Formula & Symmetry & System & Theory & Remark & Result \\
\hline
niobium gallium carbide MAX phase & - & -1% uniaxial strain along [0001] & r²SCAN & - & DOS within ~0.2 eV of E$_{F}$ 0.425 states/eV per atom; strain energy E$_{s}$ 0.899 meV/atom; σ$_{uniaxial}$ (tensile > 0) -1.961 GPa \\
Ag$_{2}$CaCl$_{4}$ & C2/m & - & GFN1-xTB (tight binding) & doubtful: it relaxed to a cell whose proportions differ from the given one's by over 8% & m$_{h}$* (harmonic average over directions) 4.684 mₑ; G$_{Hill}$ 9.03 GPa; E$_{Hill}$ 24.25 GPa; Poisson's ratio (Hill) 0.342; aggregate compressional wave velocity V$_{P}$ 3.056 km s⁻¹ \\